According to DFT-r2SCAN, one excess Na atom in amorphous carbon hydrogenated to 36 at.% H (charge 0, mean over cells) (remark: not checked against measurements; the glass is a bond-switching model; charge or spin leaves the guest in some cells) has a migration barrier over 10 Å from the lowest-energy site of 1.12 eV.
According to HSE06 on r2SCAN geometries, an isolated Li atom dissolved in a-SiOₓ of composition x = 1.5 (charge +1, mean over cells) (remark: not checked against measurements; the glass is a bond-switching model) has a migration barrier over 10 Å from the lowest-energy site of 0.63 eV.
At the PBEsol on r2SCAN geometries level, ruthenium interstitial in amorphous Ta₃N₅ (charge +2, mean over cells) (remark: not checked against measurements; a learned potential made the glass) shows a migration barrier over 10 Å from the lowest-energy site of 2.79 eV.
At the PBEsol on r2SCAN geometries level, an extra La atom in fluorosilicate glass (SiOF) with 7% F (charge +1, mean over cells) (remark: not checked against measurements; the glass is a bond-switching model; charge or spin leaves the guest in some cells; a lower path may be missing) shows a migration barrier over 10 Å from the lowest-energy site of 2.16 eV.
At the HSE06 on r2SCAN geometries level, an extra Ru atom in fluorosilicate glass (SiOF) with 7% F (charge 0, mean over cells) (remark: not checked against measurements; the glass is a bond-switching model) shows a migration barrier over 10 Å from the lowest-energy site of 1.13 eV.
At the DD-PBE0 on r2SCAN geometries level, an extra Co atom in amorphous hydrogenated SiC (SiC:H) containing 42% H (charge 0, mean over cells) (remark: not checked against measurements; the glass is a bond-switching model; a lower path may be missing) shows a migration barrier over 10 Å from the lowest-energy site of 2.06 eV.
At the DD-PBE0 on r2SCAN geometries level, lithium interstitial in hydrogenated SiCN glass, 21 at.% hydrogen (charge +1, mean over cells) (remark: not checked against measurements; the glass is a bond-switching model; the guest binds to a flaw of the glass in some cells) shows a migration barrier over 10 Å from the lowest-energy site of 1.38 eV.
According to r2SCAN+rVV10 on r2SCAN geometries, molybdenum interstitial in amorphous Zr₂Al₂O₇ (charge +3, mean over cells) (remark: not checked against measurements; a learned potential made the glass; a lower path may be missing; a saddle is unconfirmed) has a migration barrier over 10 Å from the lowest-energy site of 5.88 eV.
At the DD-PBE0 on r2SCAN geometries level, gallium interstitial in amorphous SiO₂ (charge +1, mean over cells) (remark: the same calculation in r2SCAN missed its lab check; a learned potential made the glass) shows a migration barrier over 10 Å from the lowest-energy site of 0.56 eV.
According to PBEsol on r2SCAN geometries, an extra Cu atom in hydrogenated amorphous silicon carbonitride (SiCN:H) with 39% H (charge +1, mean over cells) (remark: not checked against measurements; the glass is a bond-switching model) has a migration barrier over 10 Å from the lowest-energy site of 1.40 eV.
According to PBEsol on r2SCAN geometries, lead interstitial in amorphous InGaZnO₄ (charge +2, mean over cells) (remark: not checked against measurements; a learned potential made the glass; a lower path may be missing) has a migration barrier over 10 Å from the lowest-energy site of 2.67 eV.
According to r2SCAN+rVV10 on r2SCAN geometries, copper interstitial in amorphous GeSe (charge 0, mean over cells) (remark: not checked against measurements; a learned potential made the glass; charge or spin leaves the guest in some cells; an electronic state is unsure) has a migration barrier over 10 Å from the lowest-energy site of 0.89 eV.